| compound | symmetry | case | method | remark | result |
|---|---|---|---|---|---|
| gas-phase reaction Sn(OtBu)2 → Sn(OtBu) + OtBu | - | - | PBE0-D3(BJ) | not checked against measurements | bond dissociation enthalpy at 298 K 330.1 kJ/mol; reaction entropy at 298 K and 1 bar 187 J/(mol K) |
| atomic nitrogen overlayer on the rhodium (211) surface | - | supercell area of 1.07 nm² | rev-vdW-DF2 | - | mean formation energy per adsorbate (0.9 per nm², against N2(g)) -0.65 eV; mean formation energy per adsorbate (3.7 per nm², against N2(g)) -0.45 eV; mean formation energy per adsorbate (5.6 per nm², against N2(g)) -0.30 eV; mean formation energy per adsorbate (7.5 per nm², against N2(g)) -0.15 eV |
| amorphous indium zinc oxide with an atomic In:Zn ratio of 1:2 | - | O vacancy (charge +1; the missing O was bonded to 2 In and 2 Zn; nearest metals In at 2.0 Å, Zn at 2.3 Å, Zn at 2.5 Å, In at 2.7 Å and Zn at 3.2 Å) | HSE06 on r²SCAN geometries | not checked against measurements; a learned potential made the glass; it may ionize in a larger cell; this form is never the stable one in HSE06 | standard deviation of the whole ESR pattern from In, Ga and H hyperfine splittings 222.1 mT; standard deviation of the whole ESR pattern from In, Ga and H hyperfine splittings (without the nucleus that adds most) 11.2 mT; participation ratio of the spin (as a share of a cell of about 160 atoms) 0.058 |
| low-density amorphous InGaZnO$_4$ (5.53 g/cm³) | - | O atom (neighbours Zn at 1.87 Å (which has 4 O), Zn at 1.99 Å (5 O), In at 2.02 Å (5 O); 3.66 Å from the defect) at an O vacancy holding one H (charge -1; as H on metal; the missing O was bonded to 1 Ga and 2 Zn; nearest metals Zn at 1.8 Å, Zn at 2.5 Å, Ga at 2.7 Å, Zn at 3.4 Å and Ga at 3.8 Å) | LAK on r²SCAN geometries | such values missed their lab check; a learned potential made the glass; metals trap two of the electrons, and in HSE06 such forms are almost never as stable as charge +1; the sign means little, as η is near 1 | quadrupole coupling C_Q of ¹⁷O -3.12 MHz; field-gradient asymmetry η 0.91 |
| Hf$_{0.5}$Zr$_{0.5}$O$_2$:Gd (12.5 cat%) in the monoclinic P21/c phase with compensating V_O on 3.12% of sites | - | zero stress, one Hf$_{14}$Zr$_{14}$Gd$_4$O$_{62}$ special quasirandom structure (SQS) | r²SCAN+rVV10 | - | effective coordination number of Gd 6.7; mean bond length of Gd 2.310 Å; effective coordination number of Hf 6.5; mean bond length of Hf 2.120 Å; effective coordination number of Zr 6.5; mean bond length of Zr 2.138 Å |
| a free-standing (110) film of 8 cation layers cut from tetragonal (P42/nmc) Hf0.5Zr0.5O2 | - | indexed on a 3.6 × 3.6 × 5.2 Å cell, Hf and Zr in alternate planes, bare | r²SCAN+rVV10 | not checked against measurements; it may have no barrier to the lower form; only metastable; the k-mesh can miss a band edge | ionisation energy (mean of both faces) 7.41 eV; electron affinity (mean of both faces) 3.42 eV; calculated band gap (counting any surface states) 3.98 eV |
| Si | - | N–N complex (N$_{\mathrm{Si}}$–N$_{\mathrm{Si}}$), global-minimum configuration found for each charge state | HSE06 | - | lowest principal value of the elastic dipole (positive if it expands the crystal) (charge 0) -35.5 eV; middle principal value of the elastic dipole (positive if it expands the crystal) (charge 0) -35.5 eV; highest principal value of the elastic dipole (positive if it expands the crystal) (charge 0) -2.2 eV |
| formation of SiBrCl$_2$* and an adsorbed bromine atom from SiBr$_2$Cl$_2$* on silicon-terminated C49-type TiSi$_2$(021) (Miller indices for a < c < b) | - | - | RPBE//rev-vdW-DF2 | the saddle is mainly another motion than the bond's breaking; the reactant is unbound in this method, so this means little | activation barrier from the adsorbed reactant 0.94 eV |
| Σ51 (772)[1-10] symmetric tilt grain boundary in bcc W | - | - | LAK + Landauer transport | the same calculation in r2SCAN missed its lab check | specific resistance 2.10 fΩ m²; mean electron reflection probability 59.9 %; Landauer conductance per area 0.2849 ×10¹⁵ S/m² |
| InP | - | Fe substitutional on In (Fe$_{\mathrm{In}}$), spin state with total moment 5 μB for defect charge 0 and 4 μB for defect charge -1 | HSE06 + one-dimensional multiphonon theory | this level is far from its measurements; other routes probably dominate; such values missed their lab check badly, and real capture can be far faster | direct multiphonon capture cross-section at 300 K (hole capture at charge -1) 4.7e-20 cm²; direct multiphonon capture cross-section at 150 K (hole capture at charge -1) 3.4e-21 cm²; direct multiphonon capture cross-section at 450 K (hole capture at charge -1) 3.4e-19 cm²; direct multiphonon capture coefficient at 300 K (hole capture at charge -1) 6.6e-13 cm³/s; activation energy of the capture cross-section near 300 K (hole capture at charge -1) 0.12 eV |
| clean molybdenum (110) surface | - | reaction [C5H4N]* + Mo(NtBu)2(NMe2)2 → NMe2* + [C5H4N]Mo(NtBu)2(NMe2)* (Mo(NtBu)2(NMe2)2 = bis(tert-butylimido)bis(dimethylamido)molybdenum) at a full inhibitor layer of pyridine (bound by pyridine → C5H4N* + ½ H2; 4.6 per nm²), less one molecule per cell,, 1.54 nm² surface unit cell, gas-phase pressure of 10 Pa | transition-state theory on rev-vdW-DF2//r²SCAN+rVV10 | not checked against measurements; from a constrained structure, not a true saddle; its electronic state is in doubt; with estimated vibrations | log10 of the rate constant of the reaction from the adsorbed state in s⁻¹ (250 °C) -9.2 |
| gas-phase reaction Rh(acac)(cod) → Rh(CH3)(cod) + CH3C(O)CHCO | - | acac: acetylacetonate, cod: 1,5-cyclooctadiene | optB88-vdW//PBE0-D3(BJ) | the same calculation in ωB97M-V missed its lab check on main-group barriers; the saddle lies below the separated products; a bond opens before this saddle, over an unknown barrier | activation enthalpy at 298 K (one step) 148.4 kJ/mol |
| zinc-blende AlP | F-43m | H on P's site, neutral, H relaxed off the site, like an interstitial beside a vacancy, 1e20 defects/cm³ | HSE06 (partly with r²SCAN force constants) + T-matrix and Boltzmann transport | the same calculation in r2SCAN missed its lab check | mean phonon-defect scattering rate (1 THz) 0.51 ns⁻¹; mean phonon-defect scattering rate (1.5 THz) 3.4 ns⁻¹; mean phonon-defect scattering rate (2 THz) 19 ns⁻¹; mean phonon-defect scattering rate (3 THz) 110 ns⁻¹; mean phonon-defect scattering rate (4 THz) 90 ns⁻¹; mean phonon-defect scattering rate (6 THz) 100 ns⁻¹ |
| non-crystalline Al$_2$SiO$_5$ | - | reaction Si-O + H2O → Si-OH + H-O of one molecule with one Si-O bond, attack on Si bonded to 4 O, cleaving one typical 1.61 Å bond to O that bridges 2 Si at 144° | r²SCAN+rVV10 | a learned potential made the glass; other bonds change too | zero-point correction to the energy of the molecule beside the bond before it reacts (relative to the free gas and the empty glass) 0.13 eV |
| amorphous SiO$_2$ with 4.1×10¹⁴ OH/cm² | - | bis(ethylcyclopentadienyl)ruthenium adsorbed on a full inhibitor layer of benzotriazole (bound by benzotriazole + OH* → C6H4N3* + H2O; 2.1 per nm²), less one molecule per cell,, surface cell area 1.45 nm² | transition-state theory on HSE06-D3(BJ)//r²SCAN+rVV10 | not checked against measurements; a better pose may have been missed; one patch of a glass that a learned potential made; the reference layer relaxed to a lower form; the slab has a lower form; with estimated vibrations | Arrhenius activation energy of molecular desorption (250 °C) 0.82 eV; log10 of the rate constant of molecular desorption in s⁻¹ (150 °C) 8.4; log10 of the rate constant of molecular desorption in s⁻¹ (250 °C) 10.3; log10 of the rate constant of molecular desorption in s⁻¹ (350 °C) 11.6 |
| clean TiN (100) facet | - | reaction InMe3 → C3H8In* + H* (by C-H scission, with the H going to the surface's N; InMe3 = trimethylindium), surface cell area 1.16 nm² | r²SCAN+rVV10 | not checked against measurements | reaction energy (from the separated reactants to the adsorbed products) -0.22 eV |